First-principles data

electron-induced heterolytic cleavage MgClI → MgI⁺ + Cl⁻ in the gas phase; PBE0-D3(BJ)//ωB97X-D3(BJ) (remark: not checked against measurements); minimum energy thermochemically required for the reaction at 0 K: 8.57 eV
gas-phase dissociative ionization e⁻ + ZnCl(StBu) → Zn(StBu) + Cl⁺ + 2 e⁻; r2SCAN-D4//ωB97X-D3(BJ) (remark: not checked against measurements); minimum energy thermochemically required for the reaction at 0 K: 17.51 eV
gas-phase ion-pair formation e⁻ + Mn(MeCp)(CO)3 → Mn(CO)3⁺ + MeCp⁻ + e⁻; ωB97M-V//ωB97X-D3(BJ) (remark: not checked against measurements; the double hybrid and the other functionals disagree); minimum energy thermochemically required for the reaction at 0 K: 9.28 eV
gas-phase dissociative electron attachment e⁻ + AlMe2(NMe2) → AlMe(NMe2)⁻ + CH3; PBE0-D3(BJ)//ωB97X-D3(BJ) (remark: not checked against measurements); minimum energy thermochemically required for the reaction at 0 K: 2.52 eV
reaction BrF₄(g) + e⁻ → BrF₃⁻(g) + F(g); PBE0-D3(BJ)//ωB97X-D3(BJ) (remark: not checked against measurements); minimum energy thermochemically required for the reaction at 0 K: -2.12 eV
gas-phase dissociative ionization e⁻ + InMe(O2CH) → In(O2CH) + CH3⁺ + 2 e⁻; ωB97M-V//ωB97X-D3(BJ) (remark: not checked against measurements); minimum energy thermochemically required for the reaction at 0 K: 10.48 eV
reaction Si(NCO)₂(g) + e⁻ → Si(NCO)⁺(g) + NCO(g) + 2e⁻; PBE0-D3(BJ)//ωB97X-D3(BJ) (remark: not checked against measurements); minimum energy thermochemically required for the reaction at 0 K: 11.72 eV
gas-phase electron-impact dissociative ionization e + MoH(CO) → Mo(CO)⁺ + H + 2e; ωB97M-V//ωB97X-D3(BJ) (remark: not checked against measurements); minimum energy thermochemically required for the reaction at 0 K: 9.06 eV
gas-phase electron-impact dissociative ionization e + CClBrI₂ → CClBrI⁺ + I + 2e; B2GP-PLYP-D3(BJ)//ωB97X-D3(BJ) (remark: this method's mean absolute error is over its lab check's limit); minimum energy thermochemically required for the reaction at 0 K: 9.32 eV
gas-phase dissociative electron attachment e⁻ + NbMe2 → NbMe + CH3⁻; B2GP-PLYP-D3(BJ)//ωB97X-D3(BJ) (remark: not checked against measurements); minimum energy thermochemically required for the reaction at 0 K: 2.86 eV
gas-phase ion-pair formation e⁻ + Sn(CH2Ph)Cl3 → Sn(CH2Ph)Cl2⁺ + Cl⁻ + e⁻; B2GP-PLYP-D3(BJ)//ωB97X-D3(BJ) (remark: not checked against measurements); minimum energy thermochemically required for the reaction at 0 K: 7.52 eV
reaction MgBr(NH₂)(g) + e⁻ → MgBr⁻(g) + NH₂(g); r2SCAN-D4//ωB97X-D3(BJ) (remark: not checked against measurements); minimum energy thermochemically required for the reaction at 0 K: 1.84 eV